DFT results

Crystal, Symmetry, System, Method, Remark, Result
orthorhombic perovskite CaCrO₃(110) slab, -, -, "band alignment (HSE06, as a correction to r²SCAN)", -, barrier height for electron injection from InP (HSE06) 0.02 eV; HSE06 valence band offset (hole barrier) from InP 0.75 eV; minimum carrier injection barrier from InP at the lowest-energy surface in HSE06 0.02 eV
SrBiO3, P21/c, (100) surface, r²SCAN+rVV10, about 0.8 eV more on a face of like energy, CBM depth below vacuum (semi-local functional) 3.68 eV; ionization energy (IE) calculated with a semilocal XC functional 4.39 eV
CdSiN₂(100) slab, Pna2₁, -, band alignment in G0W0 (on r²SCAN's bands), -, G₀W₀ ionisation potential (IP) 6.56 eV; depth of the G0W0 conduction band minimum below the vacuum level at the most stable surface 3.47 eV
Ru2Si3, Pbcn, interstitial H, r2SCAN meta-GGA, -, relaxation volume Ω_rel of an interstitial hydrogen atom 1.8 Å^3; H-induced change in net cell magnetic moment (one atom added) 0.00 μB
MgTiN₂, R3̄m, -, r2SCAN meta-GGA, -, electron effective mass m* 0.49 m_e
TiMnSb, P4/nmm, -, r2SCAN meta-GGA, -, volume per atom 18.5 Å^3/atom
Y₄C₇, P2₁/c, interstitial carbon, r2SCAN meta-GGA, -, single-atom carbon binding energy in the host -0.40 eV; relaxation volume Ω_rel of an interstitial carbon atom 7.9 Å^3; C-induced change in net cell magnetic moment (one atom added) 0.00 μB
Nb6Ni7, R-3m, (0001) surface, RPBE, "on the NbNi side of (0001), with the saddle 1.47 eV below the gas", RPBE energy barrier for dissociative chemisorption of CO₂(g) 0.00 eV
Zr2CoAs, P21/m, (111) surface, r2SCAN meta-GGA, -, surface energy σ 1.53 J/m^2
Gd₃TlO(111) slab, Pm3̄m, -, r²SCAN+rVV10, -, surface energy σ 1.23 J/m^2
HfZr₃N₄, R3̄m, -, r2SCAN meta-GGA, -, formation energy from the elements -1.93 eV per atom
zircon-type YAsO₄, -, -, "HSE06 with spin-orbit coupling where it matters, over all directions", -, electron effective mass m* 0.48 m_e